First-principles data

compound & symmetry & case & functional & remark & result \\
\hline
Rh2TaIn & Pmmm, #47 & - & DFT-r2SCAN & - & formation energy -0.52 eV/atom \\
Ni3OF5 & Pmn2_1, #31 & - & r2SCAN+U & - & electrons per atom (filled shells, Ni 3d) 8.1; band centre from the valence band top (filled shells, Ni 3d) -2.47 eV; electrons per atom (filled shells, O 2p) 4.8; band centre from the valence band top (filled shells, O 2p) -3.03 eV; electrons per atom (filled shells, F 2p) 5.7; band centre from the valence band top (filled shells, F 2p) -3.80 eV \\
Ce4RhBr5 & C2/m, #12 & - & r2SCAN+U & - & magnetisation 0.016 T; spin polarisation at Fermi level 42 % \\
Cs3Rb2KH6 & C2/m, #12 & - & r2SCAN+rVV10 & - & quadrupole coupling size (K) 1.12 MHz; highest NQR line (K) 0.569 MHz \\
Ni5PdSbTe2 & I4mm, #107 & - & DFT-r2SCAN & - & mean Bader basin volume (Ni) 11.8 Å³; mean Bader basin volume (Pd) 17.9 Å³; mean Bader basin volume (Sb) 16.9 Å³; mean Bader basin volume (Te) 25.9 Å³ \\
Sc2Rh3Ge5 & Cmc2_1, #36 & - & DFT-r2SCAN & - & calculated band gap 0.00 eV \\
Hf3TiRu4 & Pmmm, #47 & - & DFT-r2SCAN & - & volume 16.3 Å³/atom \\
CoInO3 & Pnma & - & r2SCAN+U shifted to the HSE06 gap & - & refractive index at long wavelengths 2.37; electronic permittivity 5.60; refractive index at 589 nm 2.49; birefringence at long wavelengths 0.033; birefringence at 589 nm 0.045; Abbe number 14 \\
La3IrIn & Cmmm & 193Ir Mössbauer spectrum & DFT-r2SCAN & - & isomer shift against Ir metal (Ir) 2.99 mm/s \\
BaMgAg2In2 & P-3m1, #164 & - & DFT-r2SCAN & - & unscreened plasma energy of free electrons 4.75 eV; least unscreened plasma energy over polarisations 1.95 eV; lowest plasmon 8.79 eV; plasmonic quality −ε1/ε2 at 633 nm 0.31; sunlight absorbed by an opaque piece 39 %; daylight through a 10 nm film 28 % \\
Cu3V2O8 & P2_1/c, #14 & - & DFT-r2SCAN & - & elastic constant (C44) 45.5 GPa; elastic constant (C55) 40.1 GPa; elastic constant (C66) 65.3 GPa; elastic constant (C15) -29.2 GPa; elastic constant (C25) -11.0 GPa; elastic constant (C35) -5.7 GPa \\
TlCuTcF6 & P312, #149 & - & DFT-HSE06 & - & calculated band gap 1.85 eV \\
Y3Mg3RhPt2 & P-62m, #189 & - & DFT-r2SCAN & - & states at the Fermi level per eV per atom of its element (Y 4d) 0.97; states at the Fermi level per eV per atom of its element (Rh 4d) 0.29; states at the Fermi level per eV per atom of its element (Pt 5d) 0.14 \\
Mg4GaGe3 & Pmm2, #25 & - & DFT-r2SCAN & - & resistivity times mean free path along worst axis 23.8 ×10⁻¹⁶ Ω m² \\
Y2Co17C & C2/m, #12 & - & DFT-r2SCAN & - & plasma frequency 2.72 eV; rms Fermi velocity 2.13 ×10⁵ m/s; resistivity times mean free path 19.5 ×10⁻¹⁶ Ω m²; lowest plasma frequency 2.42 eV; highest plasma frequency 3.19 eV; resistivity times mean free path along best axis 16.1 ×10⁻¹⁶ Ω m² \\
Ti2Pd3Au6 & C2/m, #12 & - & DFT-r2SCAN & metallic, and in good metals electrons carry most of the heat & bulk over shear modulus 3.25; longitudinal sound speed 4.05 km/s; transverse sound speed 1.89 km/s; mean sound speed 2.13 km/s; Debye temperature 250 K; minimum lattice thermal conductivity 0.68 W/(m K) \\
MgTiNiIr & F-43m, #216 & - & DFT-r2SCAN & - & magnetisation 0.11 T; spin polarisation at Fermi level -19 % \\
Na2SrNpTe4 & P2/m, #10 & - & r2SCAN+rVV10 & - & distance to the next valence band of its spin 0.17 eV \\
Tl2MnF6 & Fm-3m & - & r2SCAN+U & - & shear modulus 6.6 GPa; Young's modulus 18.2 GPa; Poisson ratio 0.38; density 6.28 g/cm³; hydrostatic bulk modulus 24.4 GPa; universal anisotropy index 0.00 \\
Ba2RhNpS6 & C2/m, #12 & - & r2SCAN shifted to the HSE06 gap & - & refractive index at long wavelengths 3.07; electronic permittivity 9.44; refractive index at 589 nm 3.22; birefringence at long wavelengths 0.289; birefringence at 589 nm 0.502; onset of direct absorption at 1 per μm 1.13 eV \\
Ta3V8Pt & R3m, #160 & - & DFT-r2SCAN & - & interband ε2 (0.5 eV) 69; interband ε2 (0.75 eV) 55; interband ε2 (1 eV) 48; interband ε2 (1.25 eV) 52; interband ε2 (1.5 eV) 42; interband ε2 (2 eV) 33 \\
HfNiCuSi2 & I-4m2 & - & DFT-r2SCAN & - & reflectance (450 nm) 47 %; reflectance (550 nm) 49 %; reflectance (633 nm) 51 %; reflectance (650 nm) 51 % \\
RbHIF7 & P-1 & - & DFT-r2SCAN & - & elastic constant (C45) 0.3 GPa; elastic constant (C46) 0.9 GPa; elastic constant (C56) -1.1 GPa \\
Cs2Rb4Be2O5 & C2/m, #12 & - & r2SCAN+SOC & - & valence spin splitting 0.00 meV; valence spin splitting coefficient α 0.00 eV Å; conduction spin splitting 0.00 meV; conduction spin splitting coefficient α 0.00 eV Å \\
Cu2ZnO4 & I41/amd & - & DFT-r2SCAN & - & quadrupole coupling size (Zn) 5.99 MHz; highest NQR line (Zn) 1.80 MHz; field gradient Vzz (O) -10.2 ×10²¹ V/m²; field gradient's asymmetry (O) 0.10; quadrupole coupling size (O) 6.30 MHz; highest NQR line (O) 1.89 MHz \\
Y2Ni2In & P4/mbm & - & DFT-r2SCAN & - & states at the Fermi level 0.63 per eV per atom \\
La3Ni3Sn & P6_3/m, #176 & - & DFT-r2SCAN & - & states at the Fermi level 0.60 per eV per atom \\
RbKGa2F8 & I-4, #82 & - & DFT-r2SCAN & - & nearest neighbours (Ga–F) 1.78 Å; nearest neighbours (K–F) 2.71 Å; nearest neighbours (Rb–F) 2.79 Å \\
Li3Ca3Bi2Sb & P-62m & - & r2SCAN+rVV10 & - & mean electron effective mass 0.27 m_e \\
Gd4BC2Br3 & P2_1/m, #11 & - & DFT-r2SCAN & - & magnetisation 1.56 T; spin polarisation at Fermi level 50 % \\
KBeGaBr4 & P21/m & - & DFT-HSE06 & - & calculated least direct gap 4.87 eV; calculated band gap with spin-orbit coupling 4.60 eV \\
Cu5Zn4Te3O18 & C2/c, #15 & - & r2SCAN shifted to the HSE06 gap & - & refractive index at long wavelengths 2.06; electronic permittivity 4.23; refractive index at 589 nm 2.15; birefringence at long wavelengths 0.072; birefringence at 589 nm 0.081; Abbe number 11 \\